Calculated properties

Compound; Case; Method; Remark; Result
first-order saddle point on the gas-phase potential energy surface for MoCl5 + Si(NH2)4 → Mo(NH2)Cl4 + SiCl(NH2)3; "doublet path; second reactant: a molecular model of an amino group; surface modeled: silicon nitride"; ωB97X-D3(BJ); -; "breaking Mo–Cl bond length 2.56 angstrom; Mayer bond order of the breaking Mo–Cl bond 0.57; breaking Si–N bond length 2.27 angstrom; Mayer bond order of the breaking Si–N bond 0.37; r_Mo–N (forming bond) 2.03 angstrom; Mo–N Mayer bond order (forming bond) 0.88"
one In atom filling a single Ni vacancy 0.5 Å beneath the Ni/Si-terminated (111) facet of NiSi; lattice constants ordered b < a < c; rev-vdW-DF2; "this method missed its lab check on pure metals; a host atom moved far off its site"; substitution energy of In for Ni (In referenced to gas-phase InH3 minus 3/2 H2, Ni to ferromagnetic bulk Ni) -1.49 eV
the gas-phase dissociative electron attachment e⁻ + HfF(NMe2)3 → HfF(NMe2)2 + NMe2⁻; -; B2GP-PLYP-D3(BJ)//ωB97X-D3(BJ); not checked against measurements; thermochemical reaction threshold ΔE(0 K) 3.71 eV
free-standing (011)-oriented film of polar orthorhombic HfO2 (Pmn21, 5 cation layers thick); planes indexed in a 3.4 Å × 5.1 Å × 3.8 Å cell, F⁻ adsorbates (positive face) and O-site F (negative face), each at a coverage of 1 per 43 Å² cell; r²SCAN+rVV10; "not checked against measurements; it may have no barrier to the lower form; only metastable"; "average metal–oxygen bond distance for O bonded to 4 cations at the negatively poled surface 2.17 angstrom; avg. O Bader charge (bound to 4 cations, negative polar face) -1.33 e"
reaction Al(acac)I2* → Al(acac)I* + I* on Al-terminated θ-CuAl2(001); acac: acetylacetonate; harmonic transition-state theory on rev-vdW-DF2; this method missed its lab check on barriers; log10 of the reactive sticking coefficient at 300 °C 0.0
amorphous InGaZnO4 surface at a coverage of 6.9 OH per nm²; "surface Zn atom (bonded to 4 O; 2.5 Å below the adsorbate-free surface's top heavy atom) beside intact adsorbed InCl3, coverage 0.86 × 10¹⁴ cm⁻²"; PBEsol ΔSCF on r²SCAN+rVV10 geometries; "its lab check passed, but had no case like this; one small patch, and a learned potential made the glass; the surface is metastable, as it has a lower form; partly dissociated, with a bond stretched by over 18%; a bond of the surface opens"; ΔE_B(Zn 2p3/2) relative to the substrate line 0.17 eV
gaseous PbI3; name: lead triiodide; ωB97X-D3(BJ); -; zero-point vibrational energy (ZPVE) 0.042 eV
CHCHCHCHCHO(ads) → CHCHCHCHCO(ads) + H(ads) on the Rh(111) surface; -; rev-vdW-DF2; this method missed its lab check; reaction barrier measured from the adsorbed reactant 0.36 eV
atomic H adsorbed on Mo(110) precovered with 1.7 PhEt per nm²; 1.75 nm² cell, PhEt: ethylbenzene; rev-vdW-DF2; "this method missed its lab check on clean surfaces; the search may have missed a lower arrangement of the layer; the clean surface's cell may differ in width"; ΔE_ads relative to the clean surface (positive = weaker adsorption) 0.00 eV
amorphous SiO2 with 4.1 OH per nm²; butylamine adsorbed, 1.45 nm² cell; transition-state theory on ωB97M-V//r²SCAN+rVV10; "not checked against measurements; one patch of a glass that a learned potential made; the slab has a lower form"; "k_B T² d ln k_des/dT for molecular desorption at 250 °C 1.17 eV; log10(k_des/s⁻¹) for molecular desorption at 150 °C 4.3; log10(k_des/s⁻¹) for molecular desorption at 250 °C 7.0; log10(k_des/s⁻¹) for molecular desorption at 350 °C 8.8; log10(k_des/s⁻¹) for molecular desorption at 450 °C 10.1"
decomposition of the ZnCl adsorbate to Zn and Cl adatoms on nickel (111); -; rev-vdW-DF2; -; "Zn–Cl distance in the transition state, breaking bond 2.51 angstrom; ν_imag of the transition state (magnitude, slab frozen) 49 cm-1; net QTAIM charge on the adsorbate in the transition state -0.12 e; zero-point vibrational energy correction to the forward reaction barrier -0.01 eV"
polar orthorhombic (Pca21) HfO2 with Mg on 6.25% of the cation sites and compensating vacancies on 3.12% of the O sites; (111) film at +2% biaxial strain, one quasi-random Hf30Mg2O62 cell; r2SCAN; not checked against measurements; "cell length a 5.272 angstrom; b-axis lattice constant 5.078 angstrom; cell length c 5.087 angstrom"
bare NiAl(110); "surface Al atom (bonded to 6 Ni and 4 Al; level with the surface's top heavy atom; one of 8 alike)"; r²SCAN ΔSCF on r²SCAN+rVV10 geometries; "its lab check passed, but had no case like this; its calibration, in a metal, may not carry over"; binding energy of the Al 2p3/2 photoemission line (zero at the Fermi level, calibrated using one measured line) 72.25 eV
Zn-doped Σ13 (31-40)[0001] symmetric tilt grain boundary in hcp Ru; one segregated atom for every 0.83 nm² of boundary; r2SCAN; "not checked against measurements; the host has moments that may be an artifact"; energy change on moving the solute from a substitutional site in bulk Ru to its most stable site on either fracture surface -1.94 eV
ring-opening reaction of cyclo[CH(O)CHCHCHCH]* to adsorbed CHCHCHCHCHO over Ir(111); -; harmonic transition-state theory on rev-vdW-DF2; this method missed its lab check on barriers; "log₁₀ of the forward rate constant k_f (s⁻¹) at 200 °C 5.7; log₁₀ of the forward rate constant k_f (s⁻¹) at 300 °C 7.1; log₁₀ of the forward rate constant k_f (s⁻¹) at 400 °C 8.0; log10 k_b(300 °C) in s⁻¹, backward reaction 5.6"
(111) surface of silicon with every outermost atom terminated by a single hydrogen atom; etch step (*Si)SiF3 + HF(g) + H2O(g) → *SiH + H2O(g) + SiF4(g) (HF breaking the last Si-Si back bond, with H2O as the proton's relay), periodic slab with a lateral area of 1.15 nm²; rev-vdW-DF2//r²SCAN+rVV10; "r2SCAN+rVV10 missed its lab check on barriers; a lower path may exist"; "activation barrier relative to the adsorbed reactants 1.52 eV; ΔE‡ measured from the separated reactants 0.76 eV; E_a,rev (from adsorbed products) 2.08 eV"
Zn_Ge in free-standing puckered monolayer GeS; -; r²SCAN+rVV10; "a lower bound, as the guest's own compounds aren't counted; not checked against measurements"; "uncharged-defect formation energy (Ge-rich, μ_Zn from bulk hcp Zn) -0.64 eV; uncharged-defect formation energy (S-rich, μ_Zn from bulk hcp Zn) -0.96 eV"
gaseous SiF3I; name: trifluoroiodosilane; B2GP-PLYP-D3(BJ)//ωB97X-D3(BJ); -; "vertical ionisation energy (VIE) 10.72 eV; adiabatic ionization energy 10.28 eV"
zinc-blende boron nitride; P substitutional on N, neutral, defect concentration 1 × 10²⁰ cm⁻³; PBEsol (partly with r²SCAN force constants) + T-matrix and Boltzmann transport; the same calculation in r2SCAN missed its lab check; "LTC at 300 K with a 20 nm boundary MFP 59.1 W/m-K; LTC at 300 K with a 100 nm boundary MFP 154 W/m-K; LTC at 300 K with a 1000 nm boundary MFP 323 W/m-K"
amorphous In-Ga-Zn oxide (In:Ga:Zn = 2:2:1); O atom (bonded to 1 In, 2 Ga and 1 Zn at 1.88 to 2.28 Å), defect-free, quenched sample 3; r2SCAN; "such values missed their lab check; a learned potential made the glass"; "oxygen-17 quadrupolar coupling C_Q 3.03 MHz; EFG asymmetry parameter η 0.75"
decomposition of adsorbed COH to adsorbed OH and adsorbed atomic carbon on the Cu(111) surface; -; harmonic transition-state theory on RPBE//rev-vdW-DF2; a lower minimum than the products' lies just after the saddle; log10 of the reverse rate coefficient in s⁻¹ per surface site at 300 °C, for unit coverages of the reacting species 5.0
Al3Ta(110) slab with one As atom substituted at the Ta site 4.0 Å below its Al-terminated surface; arsenic relaxes away from the ideal site; RPBE on rescaled rev-vdW-DF2 geometries; the same calculation in rev-vdW-DF2 missed its lab check on pure metals; energy change on replacing one tantalum atom with arsenic drawn from gaseous AsH3 less 3/2 H2, the removed atom going to solid tantalum 1.82 eV
Hf0.5Zr0.5O2:Mg (3.12 cat%) in the monoclinic P21/c phase with compensating V_O on 1.56% of sites; coherent with the (111) plane of the polar phase at -2% biaxial strain, in its own most stable orientation, one SQS supercell (Zr16Hf15MgO63); r²SCAN+rVV10; the monoclinic phase is strongly distorted; "unit-cell volume per cation site 34.35 Å3; average biaxial film stress σ_f (compressive negative) -2.1 GPa"
second transition state in the aqueous cleavage of the Si-N bond of Si(NH2)2(OH)-NHSiH3 (a cluster model of silicon nitride) by acid hydrolysis with H3O⁺; "no further explicit waters, etchant at 1 mol/L, associative path; at this point: H transfer"; B3LYP-D4/C-PCM; -; "Si–N(leaving group) distance 1.915 angstrom; magnitude of the unstable-mode frequency 1586 cm-1"